| compound | space group | case | method | calculated band gap [eV] |
|---|---|---|---|---|
| Na$_{4}$InBr$_{5}$(1 0 0) surface | I4/m | 9.6-Å-thick slab | hybrid DFT (HSE06) | 3.64 |
| RaF$_{2}$(1 1 0) surface | Fm$\bar{3}$m | 9.0-Å-thick slab | r²SCAN+SOC | 5.91 |